## the product complex of the gas-phase abstraction Sc(Me-amd)3 + OH → Sc(CH3NC(CH3)NCH2)(Me-amd)2 + H2O, doublet; Me-amd: N,N'-dimethylacetamidinate
ωB97X-D3(BJ) results
carbon–hydrogen distance for the bond that the reaction cleaves: 2.70 Å
Mayer bond order of the C–H bond broken in the reaction: 0.03
r(O–H) for the bond made in the reaction: 0.97 Å
Mayer bond order of the O–H bond formed in the reaction: 0.92